Computed values

amorphous Si3N4 film surface with NH2 and NH site densities of 4.3 and 4.3 nm⁻², respectively, reaction N-[C3H7Cl2Si]* + HfCl4 → N-HfCl3* + [C3H7Cl2Si]Cl at a full inhibitor layer of trichloro(propyl)silane (bound by Si(nPr)Cl3 + H* → SiC3H7Cl2* + HCl; 2.6 per nm²), A = 1.16 nm² per cell; r²SCAN+rVV10 (remark: one patch of a glass that a learned potential made; the slab has a lower form); Bader charge on the reacting N atom in the transition state -1.79 e; Bader charge on the reacting Si atom in the transition state 2.87 e; Bader charge on the reacting Hf atom in the transition state 2.49 e; Bader charge on the reacting Cl atom in the transition state -0.72 e
bare Mo(110), reaction NMe2* → MeN=CH2* + H* (ligand's decomposition on a metal; following HNMe2 → NMe2* + H), 1.12 nm² cell; r²SCAN+rVV10; Bader charge on the reacting N atom in the transition state -1.18 e; Bader charge on the reacting C atom in the transition state 0.11 e; Bader charge on the reacting H atom in the transition state -0.18 e
non-crystalline SiO2 with 4.1 surface OH groups per square nanometer, reaction [C7H17NO2Si]H* + MoO2Cl2 → [C7H17NO2Si]MoO2Cl* + HCl at a full inhibitor layer of (3-aminopropyl)triethoxysilane (bound by APTES + H* → SiC7H18NO2* + C2H6O; 1.4 per nm²), less one molecule per cell,, A = 1.45 nm² per cell; r²SCAN+rVV10 (remark: one patch of a glass that a learned potential made; the slab has a lower form); Bader charge on the reacting N atom in the transition state -1.17 e; Bader charge on the reacting H atom in the transition state 0.41 e; Bader charge on the reacting Mo atom in the transition state 2.53 e; Bader charge on the reacting Cl atom in the transition state -0.55 e
bare TiN(100), reaction hexyne → C6H10* (in which its C bonds to the surface's N; hexyne = 3-hexyne), 1.16 nm² cell; r²SCAN+rVV10; Bader charge on the reacting N atom in the transition state -1.57 e
clean (110) facet of W, reaction C6H6N* + H2O → aniline + OH* at a full inhibitor layer of aniline (bound by aniline → C6H6N* + ½ H2; 2.0 per nm²), A = 1.48 nm² per cell; r²SCAN+rVV10 (remark: the saddle covers only part of the step; the top comes before the co-reactant splits); Bader charge on the reacting N atom in the transition state -1.27 e; Bader charge on the reacting O atom in the transition state -1.15 e; Bader charge on the reacting H atom in the transition state 0.58 e